We ran PBE0@PBE on rhombohedral Rb2Sn2O3 [No. 166] ([1-100], [0001] shear strain component = +3.6%) and found that its computed smallest valence-to-conduction band gap at the same k-point is 2.309 eV.

We ran HSE06+D3(BJ) on C4H11NO2 [P21/c] (at 1.5 GPa) and found that its computed smallest valence-to-conduction band gap at the same k-point is 7.051 eV and its m_h* (harmonic average over directions) is 1.374 m_e.